Calculated properties

We ran PBEsol on neutral V_Fe in BaFeNiP2 in No. 5 (pure-element reservoirs, 30-atom supercell) and found that its formation enthalpy is 1.5 eV.

When a neutral C interstitial in MgCu9In2 in C2/m (36-atom cell, from the pure elements) is calculated with HSE06 (remark: doubtful: it includes the strain energy of another functional's geometry), the formation enthalpy is 2.7 eV.

We ran HSE06 on a neutral Rh vacancy in HfRh2Ga in I4/mmm (32-atom cell, from the pure elements) (remark: doubtful: it includes the strain energy of another functional's geometry) and found that its formation enthalpy is 2.8 eV.

When neutral La_Mn in La2MnIr3 in No. 166 (pure-element reservoirs, 24-atom supercell) is calculated with MACE-MPA-0 (machine-learned potential), the formation enthalpy is 1.3 eV.

When neutral Ga_i in AuCu2GaTe4 in No. 121 (pure-element reservoirs, 32-atom supercell) is calculated with PBEsol, the formation enthalpy is -0.4 eV.

When neutral V_Al (next to 4 As) in GaAl3PAs3 in No. 156 (pure-element reservoirs, 32-atom supercell) is calculated with r2SCAN+D4 (remark: doubtful), the formation enthalpy is 4.2 eV.

When neutral V_Ni in Ni2Cu5Al in No. 55 (pure-element reservoirs, 32-atom supercell) is calculated with SevenNet-0 (machine-learned potential), the formation enthalpy is 1.0 eV.

We ran MACE-MPA-0+D3(BJ) (machine-learned potential) on a neutral S vacancy (site 2 of 2) in TaS2H in R3m (28-atom cell, from the pure elements) and found that its formation enthalpy is 2.6 eV.

We ran r²SCAN on neutral Se_Te (next to 3 Pb and 3 Sn) in Pb2SnSeTe2 in No. 156 (pure-element reservoirs, 24-atom supercell) and found that its formation enthalpy is -0.3 eV.

When a neutral He interstitial in Cs2MgPb in Cmcm (32-atom cell, from the pure elements) is calculated with PET-OMat-S+D3(BJ) (machine-learned potential), the formation enthalpy is 0.1 eV.

When neutral V_Ga (next to 1 In, 1 Se and 2 Te) in a sheet of In2Ga2Se3Te (pure-element reservoirs, 32-atom supercell) is calculated with r2SCAN+D4+SOC (remark: doubtful: it includes the strain energy of another functional's geometry), the formation enthalpy is 2.3 eV.

When neutral V_O (next to 1 Na and 3 Zn) in KNaZn3O4 in No. 8 (pure-element reservoirs, 27-atom supercell) is calculated with HSE06 (remark: doubtful: it includes the strain energy of another functional's geometry), the formation enthalpy is 4.0 eV.

We ran r2SCAN+SOC on neutral P_As (site 3 of 4) in In7PAs4Sb2 in No. 1 (pure-element reservoirs, 28-atom supercell) (remark: doubtful: it includes the strain energy of another functional's geometry) and found that its formation enthalpy is 0.1 eV.

When neutral V_Sr in SrLa2Ag in No. 99 (pure-element reservoirs, 32-atom supercell) is calculated with HSE06 (remark: doubtful: it includes the strain energy of another functional's geometry), the formation enthalpy is 1.1 eV.

When neutral Ti_i in TiSn4S10 in No. 164 (pure-element reservoirs, 45-atom supercell) is calculated with GAM (remark: doubtful: it includes the strain energy of another functional's geometry), the formation enthalpy is -0.2 eV.

We ran PET-OMAD-S (machine-learned potential) on neutral V_Al (3-fold site) in PtAl3 in No. 63 (Al-rich case, periodic cell with 32 atoms) and found that its formation enthalpy is 1.3 eV.

We ran optB88-vdW on neutral v_W (6-fold site) in V8W5 in No. 166 (V-rich case, periodic cell with 52 atoms) (remark: doubtful: it includes the strain energy of another functional's geometry) and found that its formation enthalpy is 1.6 eV.

When neutral Mg_i in Mg3CdZn2O6 in No. 21 (pure-element reservoirs, 24-atom supercell) is calculated with r2SCAN+D3(BJ), the formation enthalpy is 2.3 eV.

We ran HSE06 on neutral Au_i in Sc5Rh2Au in No. 69 (pure-element reservoirs, 32-atom supercell) (remark: doubtful: it includes the strain energy of another functional's geometry) and found that its formation enthalpy is 0.5 eV.

When neutral V_As in a sheet of SiAsS (pure-element reservoirs, 36-atom supercell) is calculated with PBEsol, the formation enthalpy is 1.6 eV.

When neutral Mg_Sn in MgZr2Sn in No. 139 (pure-element reservoirs, 36-atom supercell) is calculated with HSE06 (remark: doubtful: it includes the strain energy of another functional's geometry), the formation enthalpy is 2.2 eV.

When a neutral Ti interstitial in Hf3TiO8 in P-43m (24-atom cell, from the pure elements) is calculated with PBEsol, the formation enthalpy is 1.6 eV.

We ran BEEF-vdW on a neutral Pt vacancy in Sr2PtH4 in I4/mmm (35-atom cell, from the pure elements) (remark: doubtful: it includes the strain energy of another functional's geometry) and found that its formation enthalpy is 1.9 eV.

When a neutral Se-on-Te antisite (site 1 of 3) in MgCd3SeTe3 in R3m (32-atom cell, from the pure elements) is calculated with MACE-MPA-0+D3(BJ) (machine-learned potential), the formation enthalpy is -0.5 eV.

We ran PBEsol on neutral In_i in InAl7N8 in No. 8 (pure-element reservoirs, 32-atom supercell) and found that its formation enthalpy is 10.8 eV.

When neutral V_Cu in Cu2HgSnSe2Te2 in No. 42 (pure-element reservoirs, 32-atom supercell) is calculated with BEEF-vdW (remark: doubtful: it includes the strain energy of another functional's geometry), the formation enthalpy is 0.1 eV.

When neutral V_In (site 3 of 4) in In4Al2P5Sb in No. 1 (pure-element reservoirs, 48-atom supercell) is calculated with HSE06 (remark: doubtful: it includes the strain energy of another functional's geometry), the formation enthalpy is 5.3 eV.

When a neutral Zr-on-Ti antisite (site 1 of 2) in Ti4Zr2C5 in R-3m (33-atom cell, from the pure elements) is calculated with HSE06 (remark: doubtful: it includes the strain energy of another functional's geometry), the formation enthalpy is 0.4 eV.

When neutral Cu_i in RuTlTeO6 in No. 149 (pure-element reservoirs, 27-atom supercell) is calculated with r²SCAN (remark: doubtful: it includes the strain energy of another functional's geometry), the formation enthalpy is 0.8 eV.

When neutral V_Pd (next to 2 Fe and 10 Pd) in FePd7 in No. 139 (Fe-rich case, periodic cell with 32 atoms) is calculated with PBEsol, the formation enthalpy is 1.5 eV.

We ran PBEsol on a neutral Si-on-Ge antisite in Si5CGe4 in I-4 (40-atom cell, from the pure elements) and found that its formation enthalpy is 0.0 eV.

We ran HSE06 on neutral B_i in Ba2CuN2 in No. 139 (pure-element reservoirs, 25-atom supercell) (remark: doubtful: it includes the strain energy of another functional's geometry) and found that its formation enthalpy is -4.5 eV.